Simulation summary

[MGGAC] ThCr2Si2-type GdIr2Si2: total magnetic moment per atom = 0.00 μ_B/atom